Pt4O4SeS3 (P3m1), sheet, 1 layer by rVV10 -> mean NN distance 2.248 Å, distance between the outermost atomic planes 2.445 Å, lattice parameter a 6.843 Å
monoclinic PbSnO$_2$ (P2$_1$/m), 2D sheet, 1 ML by rev-vdW-DF2 -> mean NN distance 2.219 Å, distance between the outermost atomic planes 2.485 Å, lattice parameter a 4.111 Å, unit cell dimension b 7.360 Å
orthorhombic MgSiN2 (Pna21), (100) surface, 13.3 Å film by DFT-PBE -> mean NN distance 1.800 Å, film thickness (nucleus to nucleus) 11.70 Å, minimum interatomic distance 1.650 Å
(100) tetragonal Al$_3$PAs$_2$ surface (I-4m2), 6.0 Å thick film by DFT (r2SCAN) -> mean NN distance 2.391 Å, film thickness (nucleus to nucleus) 4.438 Å, minimum interatomic distance 2.335 Å
Mg2CeLa (Fm-3m), (110) surface, 5.4 Å film by DFT-PBEsol -> mean NN distance 3.167 Å, film thickness (nucleus to nucleus) 3.662 Å, minimum interatomic distance 3.120 Å
PdCuSn2 (Pnnm), (010) surface, 14.1 Å film by DFT-PBEsol -> mean NN distance 2.628 Å, film thickness (nucleus to nucleus) 12.52 Å, minimum interatomic distance 2.590 Å
monoclinic TaWS$_3$Se (C2/m), 2D sheet, 2-layer slab by PBE+D3(BJ) -> mean NN distance 2.448 Å, distance between the outermost atomic planes 9.388 Å, mean interlayer d-spacing 6.224 Å
(100) orthorhombic ordered AlP$_{0.6}$As$_{0.4}$ surface (Imm2), 7.9 Å thick film by DFT-PBE -> mean NN distance 2.372 Å, film thickness (nucleus to nucleus) 6.583 Å, minimum interatomic distance 2.337 Å
SrIn2SbP (P63mc), (11-20) surface, 4.4 Å film by DFT-PBE -> mean NN distance 2.713 Å, film thickness (nucleus to nucleus) 3.027 Å, minimum interatomic distance 2.513 Å
(10-10) w-InN surface, 12.3 Å thick film by DFT-PBEsol -> mean NN distance 2.108 Å, film thickness (nucleus to nucleus) 10.23 Å, minimum interatomic distance 2.039 Å
(010) orthorhombic TiNbMo$_2$ surface (Imm2), 4.5 Å thick film by DFT-PBE -> mean NN distance 2.580 Å, film thickness (nucleus to nucleus) 2.268 Å, minimum interatomic distance 2.578 Å
HgZnSSe (P3m1), (11-20) surface, 4.0 Å film by DFT-PBEsol -> mean NN distance 2.347 Å, film thickness (nucleus to nucleus) 2.865 Å, minimum interatomic distance 2.238 Å
ZrNbBSi (R3m), (11-20) surface, 3.4 Å film by DFT-PBE -> mean NN distance 2.245 Å, film thickness (nucleus to nucleus) 2.551 Å, minimum interatomic distance 2.096 Å
(11-20) rhombohedral ordered K$_{0.5}$Na$_{0.5}$F surface (R-3m), 7.0 Å thick film by DFT-PBEsol -> mean NN distance 2.312 Å, film thickness (nucleus to nucleus) 5.648 Å, minimum interatomic distance 2.203 Å
(001) orthorhombic PtPb$_4$ surface (Ccce), 13.3 Å thick film by DFT-PBEsol -> mean NN distance 2.794 Å, film thickness (nucleus to nucleus) 12.14 Å, minimum interatomic distance 2.698 Å
PtPdGeSi (Pmc21), (010) surface, 12.3 Å film by DFT-PBE -> mean NN distance 2.431 Å, film thickness (nucleus to nucleus) 10.98 Å, minimum interatomic distance 2.339 Å